Relaxed structures from a DFT study of S at the Σ3 (111)[1-10] symmetric tilt grain boundary in bcc W

They can include metastable forms and reference structures, such as a clean host or a free molecule. Learned potentials proposed many of the starting structures, and made any amorphous part.

A bicrystal and its third vector (SW120), relaxed in r2SCAN:
121
Lattice="8.9633 0 0 4.4816 7.7624 0 0 0 28.2984" pbc="T T T"
W 6.724 3.88 0
W 11.202 3.88 0
W 4.482 7.76 0
W 8.964 7.757 0
W 4.482 2.585 1.245
W 8.963 2.587 1.244
W 6.724 6.465 1.244
W 11.202 6.465 1.244
W 2.24 1.292 2
W 6.723 1.292 2
W 4.482 5.171 2.001
W 8.963 5.173 2.007
W 2.241 3.879 2.9
W 6.723 3.879 2.9
W 4.482 7.76 2.899
W 8.963 7.76 2.901
W 4.482 2.585 3.859
W 8.963 2.585 3.863
W 6.722 6.467 3.864
W 11.205 6.467 3.864
W 2.241 1.291 4.746
W 6.723 1.291 4.747
W 4.482 5.174 4.746
W 8.964 5.173 4.749
W 2.24 3.879 5.662
W 6.724 3.879 5.662
W 4.482 7.761 5.663
W 8.964 7.76 5.662
W 4.482 2.585 6.588
W 8.964 2.585 6.593
W 6.722 6.467 6.593
W 11.206 6.467 6.593
W 2.238 1.289 7.501
W 6.726 1.289 7.501
W 4.482 5.177 7.497
W 8.963 5.173 7.503
W 6.727 3.881 8.424
W 11.201 3.881 8.424
W 4.483 7.761 8.431
W 8.964 7.754 8.424
W 4.482 2.582 9.294
W 8.964 2.586 9.345
W 6.721 6.466 9.346
W 11.207 6.466 9.346
W 2.246 1.294 10.231
W 6.719 1.294 10.231
W 4.482 5.165 10.226
W 8.964 5.175 10.239
W 8.964 0.007 11.191
W 6.738 3.888 11.181
W 11.191 3.888 11.181
W 8.964 7.74 11.182
W 4.483 2.549 12
W 8.964 2.589 12.107
W 6.727 6.471 12.107
W 11.202 6.471 12.107
W 2.216 1.26 12.886
W 6.749 1.261 12.886
W 8.965 5.173 12.894
W 4.483 5.278 12.85
W 4.482 0.018 14.149
W 8.963 0.03 14.149
S 4.482 3.185 14.149
W 6.795 3.881 14.149
W 11.131 3.881 14.149
W 2.215 1.261 15.412
W 6.747 1.26 15.413
W 8.962 5.173 15.404
W 4.48 5.278 15.448
W 8.963 2.589 16.191
W 6.725 6.471 16.191
W 11.2 6.471 16.191
W 4.481 2.549 16.298
W 8.963 0.007 17.108
W 6.736 3.888 17.118
W 11.189 3.888 17.118
W 8.963 7.74 17.116
W 2.245 1.294 18.068
W 6.717 1.294 18.067
W 4.481 5.165 18.073
W 8.963 5.175 18.059
W 4.481 2.582 19.004
W 8.963 2.586 18.953
W 6.72 6.466 18.953
W 11.205 6.466 18.953
W 6.726 3.881 19.875
W 11.2 3.881 19.875
W 4.481 7.761 19.867
W 8.963 7.754 19.874
W 2.237 1.289 20.798
W 6.726 1.289 20.798
W 4.481 5.177 20.802
W 8.963 5.173 20.795
W 4.481 2.585 21.71
W 8.963 2.585 21.705
W 6.721 6.467 21.705
W 11.205 6.467 21.706
W 2.239 3.879 22.637
W 6.723 3.879 22.637
W 4.481 7.761 22.635
W 8.963 7.76 22.636
W 8.963 5.173 23.549
W 2.24 1.291 23.552
W 6.723 1.291 23.552
W 4.481 5.174 23.553
W 4.481 2.585 24.439
W 8.963 2.585 24.435
W 6.722 6.467 24.435
W 11.204 6.467 24.435
W 2.24 3.879 25.398
W 6.722 3.879 25.398
W 4.481 7.76 25.399
W 8.963 7.76 25.398
W 2.24 1.292 26.298
W 6.723 1.292 26.298
W 4.482 5.171 26.297
W 8.963 5.173 26.292
W 4.482 2.585 27.054
W 8.963 2.587 27.055
W 6.724 6.465 27.054
W 11.202 6.465 27.054

A bicrystal and its third vector (SW60), relaxed in r2SCAN:
61
Lattice="4.4816 0 -0.0002 0 7.7624 -0.0003 -0.0013 -0.001 28.3998" pbc="T T T"
W 2.241 3.883 0
W 0.001 7.76 0
W 4.481 2.588 1.244
W 2.24 6.467 1.244
W 2.24 1.294 1.997
W 4.481 5.174 2.004
W 4.481 -0.001 2.9
W 2.24 3.881 2.9
W 4.481 2.587 3.86
W 2.24 6.468 3.864
W 2.24 1.293 4.744
W 4.481 5.174 4.746
W 4.481 0 5.662
W 2.24 3.88 5.663
W 4.48 2.585 6.589
W 2.24 6.471 6.592
W 2.24 1.289 7.503
W 4.48 5.178 7.502
W 2.24 3.886 8.418
W 4.481 7.755 8.428
W 4.481 2.586 9.304
W 2.24 6.467 9.352
W 2.24 1.302 10.232
W 4.481 5.166 10.243
W 2.24 3.895 11.181
W -0.001 7.749 11.187
W 0 2.554 12.023
W 2.24 6.477 12.118
W 2.24 1.232 12.918
W 4.48 5.275 12.901
W -0.001 0.031 14.201
S 4.478 3.139 14.201
W 2.238 3.927 14.195
W 2.24 1.232 15.483
W -0.001 5.274 15.501
W 2.24 6.476 16.283
W 0 2.552 16.379
W 2.24 3.894 17.219
W -0.001 7.748 17.214
W 2.24 1.3 18.169
W 0 5.165 18.158
W 2.241 6.466 19.049
W 0 2.584 19.097
W 2.241 3.884 19.982
W 0 7.753 19.972
W 2.241 1.287 20.898
W 0 5.177 20.899
W 0 2.583 21.812
W 2.241 6.469 21.809
W 0 -0.001 22.739
W 2.241 3.879 22.738
W 2.241 1.291 23.657
W 0 5.173 23.655
W 0 2.585 24.541
W 2.24 6.467 24.538
W 2.24 3.88 25.501
W 0 7.76 25.501
W 2.24 1.292 26.404
W -0.001 5.173 26.397
W -0.001 2.587 27.157
W 2.24 6.465 27.158
